Simulation summary

* AuC₂Hf₄Si in P6̄m2, #187: PET-MAD-S 1.6 (machine-learned potential) wavenumber of the lowest-lying optical phonon at the Brillouin zone centre (negative if imaginary) 50.33 1/cm
* Hg₂S₃SeTe₂ in Cm, #8: LDA (remark: doubtful: it includes the strain energy of another functional's geometry) HgTeSe₂–HgTeS₂ mixing energy (C2/m endmembers as reference) 5.056 meV/atom